Calculated properties

PET-MAD-S 1.6 (machine-learned potential) run on Al5CuAg2 (space group Cmmm) finished: shear modulus (VRH average) = 30.53 GPa, Young's modulus (Voigt–Reuss–Hill average) = 82.81 GPa, νH = 0.356, longitudinal sound velocity vl (polycrystalline) = 4.969 km/s, speed of sound (shear waves, polycrystal) = 2.348 km/s, θD from elastic constants = 315.3 K
r2SCAN run on GaInAg2Te4 (space group I-42m) finished: shear modulus (VRH average) = 15.73 GPa, Young's modulus (Voigt–Reuss–Hill average) = 42.20 GPa, c11 = 56.37 GPa, c12 = 38.67 GPa, c13 = 37.60 GPa
SevenNet-0 (machine-learned potential) run on SrSiOSe2 (space group P2_12_12_1) finished: shear modulus (VRH average) = 14.70 GPa, Young's modulus (Voigt–Reuss–Hill average) = 37.11 GPa, νH = 0.262, longitudinal sound velocity vl (polycrystalline) = 3.409 km/s, speed of sound (shear waves, polycrystal) = 1.935 km/s, θD from elastic constants = 220.6 K
r2SCAN+D3(BJ) run on NOBr (space group Pnma) finished: shear modulus (VRH average) = 5.32 GPa, Young's modulus (Voigt–Reuss–Hill average) = 13.82 GPa, νH = 0.300
SevenNet-l3i5 (machine-learned potential) run on PdReO4 (space group P2_1/c) finished: shear modulus (VRH average) = 63.55 GPa, Young's modulus (Voigt–Reuss–Hill average) = 161.7 GPa, νH = 0.272, longitudinal sound velocity vl (polycrystalline) = 4.885 km/s, speed of sound (shear waves, polycrystal) = 2.733 km/s, θD from elastic constants = 400.1 K
Stillinger-Weber (force field) run on Hg3Cd3S4Te2 (space group P3m1) finished: shear modulus (VRH average) = 23.79 GPa, Young's modulus (Voigt–Reuss–Hill average) = 62.20 GPa, c11 = 82.35 GPa, c12 = 36.16 GPa, c13 = 37.74 GPa, c33 = 98.45 GPa
SevenNet-l3i5+D3(BJ) (machine-learned potential) run on H5AsCl2 (space group Imm2) finished: shear modulus (VRH average) = 3.43 GPa, Young's modulus (Voigt–Reuss–Hill average) = 9.28 GPa, νH = 0.352
EAM (force field) run on Cu3Co4Fe (space group Pmmm) finished: shear modulus (VRH average) = 56.07 GPa, Young's modulus (Voigt–Reuss–Hill average) = 148.8 GPa, νH = 0.327, longitudinal sound velocity vl (polycrystalline) = 4.988 km/s, speed of sound (shear waves, polycrystal) = 2.532 km/s, θD from elastic constants = 374.9 K